DFT results

CdTe (cadmium telluride), (Vac_Te + In_Cd) complex, charge +1, atom: Te with 3 Cd at 2.81 to 2.84 Å and 1 In at 3.11 Å, 3.1 Å from the defect by HSE06 ΔSCF on r2SCAN geometries (remark: such values missed their lab check, which had only other elements) => Te 3d binding energy shift with respect to the pristine bulk 0.02 eV
Si (silicon), (Te_Si + Te_Si) complex, charge 0, atom: Te with 3 Si at 2.57 to 2.58 Å, part of the defect by PBEsol ΔSCF on r2SCAN geometries (remark: such values missed their lab check, which had only other elements; one k-point can split like atoms by about 0.3 eV; less sure, as charge may have moved towards the hole) => Te 3d core-level binding energy shift relative to substitutional Te on the Si site in charge state +2 -1.32 eV